alpha-quartz silicon(IV) oxide (P3221, trigonal), (C_O–Sn_Si) defect complex, charge -1, spin 1/2, about C1 symmetry by r2SCAN on HSE06 geometries -> net spin on all the C atoms 0.83 electrons, net spin on all the O atoms 0.11 electrons, net spin on all the Si atoms 0.04 electrons, net spin on all the Sn atoms 0.03 electrons
amorphous InGaZnO4 with 6.9 OH per nm², O atom (in CH4AlO; bonded to H and Al; accepting an H bond from O) of the adsorbed product of the step O-AlMe2* + H2O → O-AlMe(OH)* + CH4 (earlier: AlMe3 monomer binds at O-H and loses Me as CH4), coverage 0.86 per nm² by r2SCAN+rVV10 (remark: one small patch, and a learned potential made the glass; the surface is metastable, as it has a lower form; the product may have lower forms) -> bond length O-H 0.96 Å, bond length O-Al 1.74 Å, hydrogen-bond length from H to its acceptor (accepted from O) 1.76 Å, height above the adsorbate-free surface's top heavy atom -0.1 Å